Crystal & Symmetry & Functional & Magnetic moment [μB/atom] \\
\hline
YNbGe & P4/nmm & DFT (r2SCAN) & 0.23 \\
F6Pb2Sr & Immm, #71 & hybrid DFT (HSE06) & 0.00 \\
HgTaS2 & P63/mmc & DFT (PBEsol) & 0.00 \\
PtSrZn & Pnma, #62 & r2SCAN+rVV10 & 0.00 \\